Calculated properties

| Crystal | Symmetry | Theory | E_form [eV/atom] |
|---|---|---|---|
| orthorhombic Pb₃S₂Se | Immm, #71 | PBEsol | -0.55 |